Calculated properties

When the recoil ejection of N from the surface of clean Mo(110) surface after addition of 3.6 N/nm² (7.295 eV primary knock-on atom N in the topmost position, 3 N–Mo bonds to the slab, directed along the normal toward vacuum, 0.84 nm² cell, 0 K, one simulation) is calculated with r2SCAN molecular dynamics, the restoring force F acting on the recoiling N atom at 5.59 fs is 5.52 eV/Å, the restoring force F acting on the recoiling N atom at 12.78 fs is 4.72 eV/Å, the restoring force F acting on the recoiling N atom at 24.02 fs is 1.70 eV/Å, the restoring force F acting on the recoiling N atom at 40.22 fs is 0.61 eV/Å and the restoring force F acting on the recoiling N atom at 59.87 fs is 0.16 eV/Å.